DFT results

Crystal	Space group	Method	Hole mass (harmonic mean over directions) [m_e]
Sr3CaO12	C2	r2SCAN	2.207